First-principles data

With r2SCAN meta-GGA, we obtain for hexagonal AgAu6Sn (P-6m2) an average QTAIM charge of Ag of 0.30 e, an average QTAIM charge of Au of -0.20 e and an average QTAIM charge of Sn of 0.89 e. With r2SCAN meta-GGA, we obtain for orthorhombic Sc4Al3Sn (Pmm2) a density of states at the Fermi level of 0.82 per eV per atom. With r2SCAN+rVV10, we obtain for monoclinic C4H2N3O4Rb (P21/c) a per-atom electron population of the occupied N(2p) states of 3.3, an occupied N 2p band center relative to the valence band maximum of -4.28 eV, a per-atom electron population of the occupied H(1s) states of 0.5 and an occupied H 1s band center relative to the valence band maximum of -8.41 eV. With r2SCAN+rVV10, we obtain for monoclinic C8H8CdN6S2 (P21/c) a Pugh ratio (K/G) of 2.12, a speed of sound (longitudinal) of 3.56 km/s, a shear-wave speed c_s of 1.91 km/s, an average elastic wave velocity v_m of 2.14 km/s, a Debye characteristic temperature of 280 K and a minimum lattice thermal conductivity of 0.80 W/(m·K). With r2SCAN+U, we obtain for monoclinic Co3Cr(PO4)4 (Pm) a per-atom electron population of the occupied Co(3d) states of 6.8, an occupied Co 3d band center relative to the valence band maximum of -5.24 eV, a per-atom electron population of the occupied Cr(3d) states of 4.0, an occupied Cr 3d band center relative to the valence band maximum of -2.16 eV, a per-atom electron population of the occupied P(3p) states of 1.0 and an occupied P 3p band center relative to the valence band maximum of -5.74 eV. With r2SCAN meta-GGA, we obtain for tetragonal Zr2Rh2Sn (P4/mbm) an electric field gradient V_zz at Zr of 8.59 ×10²¹ V/m², an asymmetry parameter of the electric field gradient at Zr of 0.60, an absolute value of the nuclear quadrupole coupling constant of zirconium of 36.6 MHz, a highest nuclear quadrupole resonance frequency of zirconium of 10.3 MHz, an electric field gradient V_zz at Rh of 9.70 ×10²¹ V/m² and an asymmetry parameter of the electric field gradient at Rh of 0.50. Calculations on La2ScMg (P4/mmm) with r2SCAN meta-GGA yield an absorptive part of the interband relative permittivity at 3 eV of 11 and an absorptive part of the interband relative permittivity at 5 eV of 3.1. Calculations on ZrNi2Ga2 (P4/nmm) with r2SCAN meta-GGA yield a bare intraband plasma frequency ħω_p of 4.04 eV, a smallest eigenvalue of the unscreened plasma frequency tensor of 2.61 eV, a first (lowest) plasmon energy of 16.39 eV, a Q_LSP (−ε′/ε″) at 633 nm of 0.13, a solar energy absorption of an opaque layer of 42 % and a visible light transmittance of a 10 nm film of 32 %. Calculations on Ag2Zn3 (R-3m) with r2SCAN meta-GGA yield an electric field gradient V_zz at Ag of 2.37 ×10²¹ V/m² and an asymmetry parameter of the electric field gradient at Ag of 0.00. With r2SCAN+rVV10, we obtain for AuGa4S7 (Pmn21) an occupied S 3p band center relative to the valence band maximum of -2.58 eV. Calculations on monoclinic Na3HBrCl (P21/m) with r2SCAN+rVV10 yield a per-atom electron population of the occupied H(1s) states of 1.6, an occupied H 1s band center relative to the valence band maximum of -0.43 eV, a per-atom electron population of the occupied Br(4p) states of 5.7, an occupied Br 4p band center relative to the valence band maximum of -2.42 eV, a per-atom electron population of the occupied Cl(3p) states of 5.8 and an occupied Cl 3p band center relative to the valence band maximum of -3.06 eV. Calculations on Cu3Ni(OH)6Cl2 (R-3m) with HSE06 hybrid DFT yield a calculated E_g (direct) of 3.88 eV.